Computed values

Q: What does DFT (PBEsol) give for MnCaSSe (Cm) (uniaxial [100] strain of -0.8%)?
A: The distance from selenium to the furthest atom in its first coordination sphere is 2.893 Å and the mean lateral strain ε_lat is 0.248 %.

Q: What does r²SCAN+D3(BJ) give for copper(II) diselenite (C2/c) (biaxial ε_∥ = +0.75%, (010) plane) (remark: not the ground state)?
A: The distance from selenium to the furthest atom in its first coordination sphere is 1.839 Å and the strain along the (010) plane normal is -0.617 %.

Task: estimate the PBE+D3(BJ) result for SnTaSe4 (P2/m) (uniaxial [001] strain of +4.5%).
Answer: distance from selenium to the furthest atom in its first coordination sphere 2.870 Å and mean lateral strain ε_lat -1.345 %

Task: estimate the DFT (PBEsol) result for ZnGa2Se4 (Ama2) (+0.5% biaxial strain in the (001) plane).
Answer: distance from selenium to the furthest atom in its first coordination sphere 2.488 Å and strain along the (001) plane normal -0.453 %